Computed values

At the PBEsol level, the Te_Cu defect in chalcopyrite CuBSe₂ (sublattice concentration 1/10) shows a net spin magnetic moment per cell of 1 μ_B and a largest local magnetic moment (spin contribution) of 0.259 μ_B.

According to r2SCAN, the (1 0 0) face of AgInGeO₄ (I4̄, tetragonal) (13.5 Å thick) has an E_vac − E_CBM of 6.23 eV.

At the PBEsol level, H substituting for O (site 1 of 3) in Sr2Zr3O8 (C2/m) (1 in 16) shows a substitutional energy of 5.66 eV.

At the SevenNet-0+D3(BJ) (machine-learned potential) level, the Snᵢ× defect in 2H-stannic sulfide (27-atom simulation cell, S-rich chemical potentials) shows an E_form of 1.78 eV.

At the r2SCAN+rVV10 level, the (0 1 0) face of ScPb₂BiO₆ (P2₁/c, monoclinic) (11.7 Å thick) shows a surface energy γ of 1.19 J m⁻².

According to LDA, the Te_Br defect (site 1 of 3) in ZrIBr₂ (Amm2, orthorhombic) (sublattice concentration 1/16) (remark: doubtful: it includes the strain energy of another functional's geometry) has a substitutional energy of 1.08 eV.

According to r2SCAN, a thin (101̄1)-oriented layer of Fe₄Ni (roughly 8 Å in thickness, a {733} face of the cubic parent, outermost iron substituted with copper) has a total magnetic moment per atom of 2.11 μB/atom.

At the r2SCAN+rVV10 level, the (1 0 0) face of YAgSe₂ (P4̄2₁m, tetragonal) (13.2 Å thick) shows an IP of 6.14 eV.